Cu2HgSnTeSe3 (Cm) by DFT-r2SCAN => total magnetic moment per atom 0.00 μB per atom
Fe5RhAl6 (P2/m) by DFT-r2SCAN => total magnetic moment per atom 0.56 μB per atom
FeCoSi (Pnma) by DFT-r2SCAN => total magnetic moment per atom 1.14 μB per atom
Li2ZnSiS4 (Pna21) by DFT-r2SCAN => total magnetic moment per atom 0.00 μB per atom